compound  case  functional  remark  Bader charge of Hf (ground state) [e]  Bader charge of Hf (with the core hole, counting its charge) [e]
amorphous HfO2 with 6.7 F per nm²  surface Hf atom (bonded to 3 O and 3 F; 2.7 Å below the adsorbate-free surface's top heavy atom) beside intact adsorbed H2O2, coverage 0.84 per nm²  r2SCAN on r2SCAN+rVV10 geometries  one small patch, and a learned potential made the glass; the surface is metastable, as it has a lower form; a bond of the surface opens  2.67  2.83